Relaxed structures from a DFT study of N on O's site next to Ti on Hf's site in HfZrO4 (Pc)

They can include metastable forms and reference structures, such as a clean host or a free molecule. Learned potentials proposed many of the starting structures, and made any amorphous part.

A periodic cell (Hf23NO95TiZr24, charge -1), relaxed in DD-r2SCAN (20.5% exact exchange):
144
Lattice="-5.2573 -10.0683 5.0593 -5.2122 5.0342 -10.1186 5.2723 -5.0342 -10.1186" pbc="T T T"
Zr -0.106 -1.175 -17.697
O -1.352 -4.841 -16.425
O -1.361 0.172 -16.431
O -0.67 -2.182 -15.879
Hf -2.403 -6.204 -15.166
Hf 0.207 -3.868 -15.166
Hf -2.41 -1.176 -15.166
O -3.787 -5.223 -13.892
O -1.16 -4.853 -13.906
O -3.779 -0.188 -13.9
O -1.162 0.188 -13.914
O -4.517 -7.905 -13.366
O -1.888 -7.199 -13.36
O -4.515 -2.861 -13.402
O 0.73 -2.871 -13.36
O -1.893 -2.167 -13.361
Zr -2.75 -8.885 -12.648
Zr -5.366 -6.185 -12.629
Zr -0.126 -6.215 -12.637
Zr 2.5 -3.854 -12.64
Zr -2.782 -3.833 -12.588
Zr -0.125 -1.18 -12.639
Zr -2.736 1.192 -12.64
O -3.993 -10.247 -11.372
O -1.374 -9.876 -11.376
O 1.25 -5.221 -11.366
O -1.385 -4.854 -11.366
O 3.875 -4.853 -11.372
O -4.002 -0.181 -11.361
O -1.378 0.18 -11.373
O -4.065 -5.169 -11.311
O -5.95 -7.248 -10.86
O -3.314 -7.866 -10.843
O -0.688 -7.211 -10.819
O 1.936 -2.851 -10.831
O -3.301 -2.83 -10.842
O -5.906 -2.304 -10.757
O -0.676 -2.179 -10.82
O -3.309 2.182 -10.819
Hf -2.423 -11.234 -10.117
Hf -5.045 -8.888 -10.113
Hf 0.2 -8.895 -10.118
Hf -2.443 -6.186 -10.109
Hf 2.826 -6.199 -10.107
Hf 0.204 -3.861 -10.108
Hf -2.436 -1.185 -10.114
Hf -5.04 1.17 -10.105
Ti -5.105 -3.899 -9.998
O -3.799 -10.252 -8.855
O -1.179 -9.881 -8.864
O 4.071 -4.854 -8.856
N -6.374 -4.771 -8.934
O -1.172 -4.842 -8.851
O -3.782 -5.188 -8.85
O 1.45 -5.213 -8.846
O -3.796 -0.179 -8.848
O -6.411 0.187 -8.847
O -1.176 0.197 -8.849
O -1.906 -12.232 -8.312
O -4.519 -7.886 -8.331
O 0.713 -7.907 -8.306
O -7.147 -7.191 -8.307
O -1.91 -7.185 -8.307
O 3.338 -7.202 -8.308
O -4.526 -2.861 -8.35
O 0.711 -2.869 -8.305
O -1.907 -2.154 -8.302
O -4.531 2.165 -8.303
O -7.176 -2.11 -8.241
Zr -0.131 -11.251 -7.593
Zr -2.764 -8.877 -7.586
Zr 2.493 -8.897 -7.587
Zr -5.382 -6.157 -7.628
Zr -0.132 -6.21 -7.581
Zr -7.972 -3.874 -7.615
Zr -2.759 -3.848 -7.591
Zr 2.492 -3.834 -7.565
Zr -5.369 -1.189 -7.58
Zr -0.136 -1.173 -7.584
Zr -2.756 1.184 -7.58
O 1.242 -10.262 -6.313
O -4.01 -10.245 -6.321
O -1.381 -9.883 -6.335
O -9.239 -5.223 -6.319
O -3.999 -5.213 -6.311
O 1.232 -5.225 -6.303
O -6.619 -4.84 -6.31
O -1.383 -4.843 -6.306
O -4.007 -0.182 -6.308
O -1.394 0.187 -6.309
O -0.7 -12.254 -5.787
O -3.317 -7.887 -5.761
O 1.923 -7.887 -5.782
O -5.951 -7.214 -5.77
O -0.705 -7.221 -5.775
O 1.912 -2.852 -5.764
O -3.333 -2.839 -5.783
O -5.932 -2.174 -5.751
O -0.707 -2.181 -5.762
O -3.326 2.186 -5.764
O -8.553 -2.857 -5.748
Hf 0.201 -13.923 -5.055
Hf -2.431 -11.233 -5.066
Hf -5.067 -8.887 -5.06
Hf 0.19 -8.902 -5.069
Hf -7.668 -6.204 -5.061
Hf -5.051 -3.864 -5.051
Hf -2.438 -1.172 -5.053
Hf -2.428 -6.203 -5.05
Hf 0.192 -3.862 -5.045
O -3.818 -10.258 -3.804
O -1.194 -9.879 -3.832
O -9.056 -5.224 -3.797
O -3.805 -5.215 -3.793
O -1.18 -4.864 -3.775
O -6.432 -4.848 -3.797
O -3.815 -0.188 -3.789
O -1.203 0.187 -3.793
O -1.921 -12.235 -3.275
O -4.553 -7.897 -3.256
O -7.172 -7.189 -3.241
O -1.92 -7.197 -3.229
O -4.535 -2.876 -3.236
O 0.694 -2.878 -3.233
O -1.923 -2.173 -3.25
Zr -2.772 -8.898 -2.534
Zr -5.391 -6.211 -2.521
Zr -0.137 -6.249 -2.488
Zr -2.76 -3.868 -2.507
Zr -0.149 -1.177 -2.526
O -4.043 -10.242 -1.26
O -1.447 -9.93 -1.339
O -4.024 -5.221 -1.253
O -1.401 -4.909 -1.232
O -3.347 -7.889 -0.712
O -5.964 -7.214 -0.712
O -3.33 -2.856 -0.702
O -0.725 -2.198 -0.717
Hf -2.423 -11.194 -0.002
Hf -5.079 -8.9 0.003
Hf -2.439 -6.247 0.031
O -3.855 -10.27 1.256
O -3.828 -5.22 1.257
O -4.552 -7.905 1.8

A periodic cell (Hf23NO95TiZr24, charge +3), relaxed in r2SCAN:
144
Lattice="-5.2808 -10.1022 5.078 -5.2348 5.0511 -10.1561 5.2962 -5.0511 -10.1561" pbc="T T T"
Zr -0.082 -1.159 -17.747
O -1.365 -4.844 -16.494
O -1.372 0.19 -16.468
O -0.668 -2.151 -15.938
Hf 0.229 -3.833 -15.271
Hf -2.417 -6.22 -15.232
Hf -2.435 -1.177 -15.229
O -3.794 -5.236 -13.955
O -1.166 -4.816 -14
O -3.807 -0.184 -13.967
O -1.182 0.168 -13.949
O -4.459 -7.928 -13.362
O -1.838 -7.191 -13.374
O -4.528 -2.873 -13.433
O 0.726 -2.912 -13.412
O -1.913 -2.169 -13.421
Zr -2.673 -8.94 -12.774
Zr -0.042 -6.133 -12.849
Zr -5.364 -6.232 -12.691
Zr -2.765 -3.852 -12.706
Zr 2.534 -3.865 -12.683
Zr -0.136 -1.234 -12.674
Zr -2.77 1.18 -12.673
O -3.967 -10.093 -11.39
O -1.315 -9.853 -11.408
O 1.224 -5.255 -11.426
O -3.985 -5.237 -11.389
O -1.353 -4.977 -11.43
O 3.879 -4.871 -11.394
O -4.019 -0.202 -11.409
O -1.382 0.172 -11.409
O 1.949 -2.872 -10.859
O -5.953 -2.188 -10.885
O -0.71 -2.232 -10.88
O -3.35 2.194 -10.873
O -5.823 -7.25 -10.843
O -3.302 -2.898 -10.848
O -2.768 -7.703 -10.688
Hf -2.402 -11.264 -10.155
Ti -2.512 -5.814 -10.15
Hf -5.077 1.168 -10.152
Hf 0.257 -9.076 -10.079
Hf -5.145 -8.97 -10.061
Hf 2.831 -6.238 -10.149
Hf -5.088 -3.852 -10.138
Hf 0.229 -3.868 -10.149
Hf -2.443 -1.171 -10.15
N -1.51 -7.512 -10.006
O -3.836 -10.334 -8.874
O -3.787 -5.199 -8.878
O 1.452 -5.236 -8.888
O -6.424 -4.88 -8.873
O -1.21 -4.865 -8.918
O 4.096 -4.863 -8.869
O -3.821 -0.178 -8.893
O -6.463 0.191 -8.89
O -1.182 0.196 -8.894
O -1.199 -9.956 -8.831
O -1.895 -7.319 -8.63
O 0.696 -7.917 -8.356
O -7.155 -7.252 -8.351
O -1.926 -12.288 -8.345
O -4.511 -7.948 -8.338
O 3.349 -7.21 -8.334
O -4.558 -2.866 -8.332
O 0.725 -2.882 -8.343
O -7.18 -2.175 -8.337
O -1.913 -2.147 -8.333
O -4.561 2.187 -8.343
Zr -0.137 -11.336 -7.564
Zr -2.812 -9.034 -7.563
Zr 2.503 -8.904 -7.597
Zr -5.394 -6.255 -7.596
Zr -0.079 -6.195 -7.599
Zr -8.025 -3.875 -7.607
Zr 2.512 -3.863 -7.604
Zr -2.767 -3.811 -7.577
Zr -5.402 -1.164 -7.607
Zr -0.12 -1.164 -7.618
Zr -2.767 1.193 -7.63
O -1.39 -4.883 -6.361
O -4.032 -10.313 -6.324
O 1.234 -10.285 -6.324
O -1.411 -9.953 -6.299
O -9.303 -5.243 -6.324
O -4.027 -5.232 -6.336
O 1.237 -5.231 -6.334
O -6.657 -4.87 -6.329
O -4.011 -0.156 -6.344
O -1.376 0.217 -6.339
O -0.755 -7.284 -5.905
O -0.701 -12.317 -5.759
O -3.352 -7.899 -5.848
O 1.908 -7.896 -5.799
O -5.983 -7.256 -5.795
O -8.591 -2.866 -5.76
O 1.962 -2.863 -5.779
O -3.342 -2.845 -5.781
O -5.963 -2.162 -5.768
O -0.704 -2.191 -5.805
O -3.357 2.265 -5.828
Hf 0.202 -13.995 -5.053
Hf -5.086 -8.932 -5.074
Hf 0.17 -8.928 -5.08
Hf -7.714 -6.242 -5.087
Hf -2.455 -6.221 -5.083
Hf -5.082 -3.868 -5.089
Hf 0.192 -3.854 -5.066
Hf -2.414 -1.161 -5.097
Hf -2.441 -11.299 -5.034
O -3.823 -10.287 -3.807
O -1.189 -9.915 -3.798
O -9.082 -5.254 -3.803
O -3.834 -5.218 -3.813
O -6.464 -4.854 -3.817
O -1.206 -4.856 -3.832
O -3.825 -0.175 -3.845
O -1.19 0.184 -3.809
O -4.547 -7.928 -3.278
O -7.185 -7.205 -3.259
O -1.92 -7.23 -3.3
O -4.586 -2.865 -3.259
O 0.694 -2.879 -3.262
O -1.95 -2.162 -3.272
O -1.901 -12.274 -3.23
Zr -0.159 -6.215 -2.553
Zr -2.765 -8.924 -2.529
Zr -5.393 -6.248 -2.544
Zr -2.797 -3.856 -2.54
Zr -0.159 -1.184 -2.53
O -4.026 -10.297 -1.254
O -3.994 -5.281 -1.254
O -1.418 -4.852 -1.264
O -1.385 -9.93 -1.246
O -3.34 -7.926 -0.708
O -5.97 -7.214 -0.697
O -3.566 -2.788 -0.736
O -0.795 -2.23 -0.73
Hf -2.439 -11.277 0.015
Hf -5.077 -8.929 0.002
Hf -2.438 -6.245 -0.005
O -3.824 -10.3 1.266
O -3.859 -5.252 1.275
O -4.581 -7.95 1.833

A periodic cell (Hf23NO95TiZr24, charge +1), relaxed in r2SCAN:
144
Lattice="-5.2808 -10.1022 5.078 -5.2348 5.0511 -10.1561 5.2962 -5.0511 -10.1561" pbc="T T T"
Zr -0.007 -1.155 -17.859
O -1.306 -4.836 -16.457
O -1.346 -0.041 -16.474
O 0.15 -2.447 -16.018
O -3.177 -2.837 -15.94
N 1.615 -2.76 -15.917
Hf -2.393 -6.219 -15.235
Ti 0.279 -4.156 -15.156
Hf -2.537 -1.104 -15.141
O -3.762 -5.218 -13.964
O -1.107 -4.879 -13.97
O -1.184 0.189 -13.968
O -3.832 -0.159 -13.937
O -1.873 -2.182 -13.475
O -4.517 -7.92 -13.438
O -1.895 -7.199 -13.408
O -4.502 -2.85 -13.442
O 0.686 -2.977 -13.346
Zr -2.737 -8.894 -12.69
Zr -0.104 -6.25 -12.656
Zr -5.38 -6.24 -12.697
Zr -2.73 -3.866 -12.686
Zr 2.5 -3.843 -12.696
Zr -0.104 -1.23 -12.697
Zr -2.741 1.213 -12.669
O -3.993 -10.232 -11.437
O -1.357 -9.892 -11.414
O -4.015 -5.241 -11.414
O 1.273 -5.249 -11.394
O -1.374 -4.868 -11.412
O 3.889 -4.856 -11.406
O -4.015 -0.196 -11.404
O -1.377 0.171 -11.418
O -3.319 -7.898 -10.856
O -5.987 -7.308 -10.913
O -3.326 -2.856 -10.886
O 1.952 -2.851 -10.86
O -5.979 -2.211 -10.871
O -0.695 -2.202 -10.859
O -3.32 2.195 -10.891
O -0.682 -7.238 -10.843
Hf -5.06 -3.882 -10.158
Hf -2.428 -1.175 -10.154
Hf -5.068 1.168 -10.173
Hf -2.421 -11.21 -10.138
Hf -5.062 -8.937 -10.144
Hf 0.223 -8.92 -10.145
Hf -2.426 -6.222 -10.145
Hf 2.852 -6.22 -10.141
Hf 0.222 -3.874 -10.148
O -3.834 -10.302 -8.883
O -1.183 -9.891 -8.883
O -3.812 -5.24 -8.89
O 1.479 -5.239 -8.861
O -6.447 -4.865 -8.899
O -1.168 -4.858 -8.886
O 4.105 -4.835 -8.884
O -3.816 -0.194 -8.87
O -6.443 0.185 -8.885
O -1.176 0.181 -8.899
O -4.551 -7.934 -8.35
O -4.51 2.187 -8.436
O -1.926 -12.249 -8.339
O 0.748 -7.925 -8.323
O -7.18 -7.21 -8.347
O -1.914 -7.211 -8.317
O 3.421 -7.224 -8.307
O -4.551 -2.885 -8.346
O 0.737 -2.887 -8.325
O -7.189 -2.163 -8.334
O -1.916 -2.173 -8.337
Zr -0.126 -11.272 -7.608
Zr -2.771 -8.914 -7.6
Zr 2.534 -8.914 -7.615
Zr -5.393 -6.229 -7.618
Zr -0.129 -6.23 -7.611
Zr -8.037 -3.869 -7.62
Zr -2.765 -3.873 -7.614
Zr 2.522 -3.876 -7.586
Zr -5.406 -1.192 -7.614
Zr -0.136 -1.182 -7.632
Zr -2.806 1.192 -7.626
O -4.021 -10.296 -6.335
O 1.27 -10.266 -6.333
O -1.378 -9.901 -6.333
O -9.286 -5.23 -6.341
O -4.025 -5.247 -6.335
O 1.212 -5.221 -6.307
O -6.653 -4.863 -6.343
O -1.4 -4.862 -6.328
O -4.036 -0.226 -6.294
O -1.433 0.202 -6.333
O -0.696 -12.276 -5.796
O -3.33 -7.914 -5.787
O -5.973 -7.254 -5.806
O -0.666 -7.236 -5.774
O -3.333 -2.874 -5.785
O 1.944 -2.89 -5.767
O -8.599 -2.843 -5.803
O -5.969 -2.199 -5.789
O -0.698 -2.178 -5.798
Hf 0.193 -13.956 -5.098
Hf -2.436 -11.268 -5.077
Hf -5.08 -8.938 -5.083
Hf 0.216 -8.923 -5.071
Hf -7.699 -6.229 -5.093
Hf -2.441 -6.229 -5.075
Hf -5.074 -3.885 -5.078
Hf 0.157 -3.853 -5.066
Hf -2.432 -1.195 -5.082
O -3.819 -10.288 -3.81
O -1.166 -9.909 -3.816
O -3.83 -5.252 -3.81
O -9.081 -5.227 -3.828
O -6.461 -4.869 -3.815
O -1.203 -4.867 -3.8
O -3.826 -0.218 -3.816
O -1.208 0.189 -3.81
O -1.933 -12.275 -3.264
O -4.574 -7.938 -3.263
O -7.203 -7.228 -3.282
O -1.934 -7.23 -3.26
O -4.571 -2.896 -3.251
O 0.695 -2.869 -3.26
O -1.933 -2.18 -3.268
Zr -2.791 -8.92 -2.531
Zr -5.429 -6.241 -2.541
Zr -0.174 -6.245 -2.516
Zr -2.788 -3.874 -2.535
Zr -0.157 -1.173 -2.532
O -4.058 -10.298 -1.256
O -1.417 -9.933 -1.258
O -4.054 -5.252 -1.249
O -1.423 -4.873 -1.25
O -3.398 -7.899 -0.72
O -6.119 -7.297 -0.736
O -3.342 -2.858 -0.7
O -0.72 -2.188 -0.714
Hf -2.47 -11.279 0
Hf -5.114 -8.936 0
Hf -2.476 -6.23 0.006
O -3.851 -10.286 1.259
O -3.844 -5.237 1.272
O -4.594 -7.926 1.804

A periodic cell (Hf23NO95TiZr24, charge -1), relaxed in r2SCAN:
144
Lattice="-5.2808 -10.1022 5.078 -5.2348 5.0511 -10.1561 5.2962 -5.0511 -10.1561" pbc="T T T"
Zr -0.104 -1.179 -17.765
O -1.361 -4.856 -16.481
O -1.37 0.173 -16.489
O -0.672 -2.192 -15.936
Hf -2.412 -6.225 -15.224
Hf 0.21 -3.882 -15.224
Hf -2.418 -1.18 -15.225
O -1.16 -4.866 -13.956
O -3.791 -0.192 -13.952
O -1.162 0.191 -13.965
O -3.798 -5.244 -13.942
O -4.54 -2.874 -13.451
O -4.54 -7.934 -13.416
O -1.9 -7.221 -13.409
O 0.73 -2.883 -13.41
O -1.905 -2.172 -13.411
Zr -2.761 -8.915 -12.697
Zr -5.387 -6.206 -12.679
Zr -0.124 -6.236 -12.686
Zr 2.513 -3.867 -12.689
Zr -0.124 -1.183 -12.689
Zr -2.747 1.195 -12.689
Zr -2.79 -3.846 -12.638
O -4.013 -10.281 -11.41
O -1.383 -9.909 -11.415
O -4.086 -5.188 -11.351
O 1.253 -5.239 -11.405
O -1.393 -4.87 -11.405
O 3.89 -4.869 -11.411
O -4.023 -0.183 -11.4
O -1.387 0.181 -11.411
O -3.329 -7.89 -10.881
O -5.976 -7.274 -10.898
O -0.69 -7.238 -10.857
O 1.945 -2.858 -10.869
O -3.315 -2.838 -10.88
O -0.679 -2.19 -10.859
O -3.323 2.191 -10.857
O -5.932 -2.31 -10.798
Hf -2.432 -11.272 -10.157
Hf -5.066 -8.917 -10.153
Hf 0.202 -8.924 -10.158
Hf -2.445 -1.19 -10.153
Hf -2.452 -6.207 -10.149
Hf 2.84 -6.22 -10.147
Hf 0.206 -3.873 -10.148
Hf -5.061 1.173 -10.145
Ti -5.128 -3.912 -10.049
N -6.404 -4.79 -8.963
O -3.811 -10.29 -8.887
O -1.179 -9.912 -8.896
O -3.794 -5.212 -8.881
O 1.462 -5.233 -8.878
O -1.172 -4.856 -8.883
O 4.094 -4.868 -8.889
O -3.807 -0.182 -8.881
O -6.434 0.19 -8.88
O -1.176 0.201 -8.881
O -4.543 -7.916 -8.362
O -4.547 -2.873 -8.375
O -1.918 -12.271 -8.343
O 0.713 -7.935 -8.336
O -7.182 -7.216 -8.339
O -1.921 -7.208 -8.338
O 3.349 -7.224 -8.339
O 0.711 -2.881 -8.336
O -1.918 -2.159 -8.333
O -7.209 -2.118 -8.275
O -4.555 2.17 -8.334
Zr -5.405 -6.177 -7.659
Zr -0.13 -11.289 -7.623
Zr -2.775 -8.907 -7.617
Zr 2.506 -8.927 -7.616
Zr -0.131 -6.23 -7.612
Zr -8.005 -3.89 -7.647
Zr -2.771 -3.861 -7.622
Zr 2.505 -3.847 -7.595
Zr -5.391 -1.195 -7.611
Zr -0.135 -1.177 -7.615
Zr -2.767 1.188 -7.611
O -1.391 -9.916 -6.354
O -4.031 -10.28 -6.341
O 1.244 -10.297 -6.332
O -9.282 -5.242 -6.34
O -4.019 -5.231 -6.331
O 1.235 -5.244 -6.323
O -6.65 -4.856 -6.33
O -1.392 -4.858 -6.326
O -4.028 -0.183 -6.328
O -1.402 0.188 -6.329
O -0.703 -12.298 -5.806
O -3.332 -7.91 -5.78
O 1.931 -7.91 -5.8
O -5.978 -7.242 -5.788
O -0.708 -7.248 -5.794
O -8.591 -2.864 -5.767
O 1.921 -2.859 -5.782
O -3.347 -2.847 -5.801
O -5.958 -2.184 -5.769
O -0.709 -2.19 -5.781
O -3.341 2.196 -5.783
Hf 0.204 -13.97 -5.077
Hf -2.44 -11.271 -5.087
Hf -5.088 -8.916 -5.082
Hf 0.192 -8.931 -5.09
Hf -7.7 -6.226 -5.082
Hf -2.438 -6.223 -5.072
Hf -5.072 -3.876 -5.072
Hf 0.194 -3.874 -5.067
Hf -2.447 -1.175 -5.074
O -3.829 -10.295 -3.818
O -1.194 -9.91 -3.845
O -9.091 -5.244 -3.811
O -3.817 -5.235 -3.807
O -6.456 -4.862 -3.811
O -1.18 -4.877 -3.789
O -3.827 -0.191 -3.803
O -1.204 0.191 -3.807
O -1.934 -12.273 -3.287
O -4.577 -7.926 -3.268
O -7.207 -7.211 -3.253
O -1.935 -2.178 -3.262
O -1.932 -7.218 -3.242
O -4.559 -2.888 -3.249
O 0.693 -2.89 -3.245
Zr -2.784 -8.927 -2.547
Zr -0.136 -6.267 -2.503
Zr -5.414 -6.231 -2.533
Zr -2.771 -3.881 -2.519
Zr -0.149 -1.181 -2.538
O -4.063 -10.276 -1.262
O -1.453 -9.96 -1.34
O -4.046 -5.239 -1.254
O -1.411 -4.925 -1.234
O -3.36 -7.913 -0.712
O -5.99 -7.241 -0.712
O -3.345 -2.862 -0.702
O -0.728 -2.208 -0.717
Hf -2.432 -11.231 -0.003
Hf -5.101 -8.93 0
Hf -2.45 -6.266 0.029
O -3.87 -10.309 1.26
O -3.84 -5.24 1.262
O -4.576 -7.934 1.805
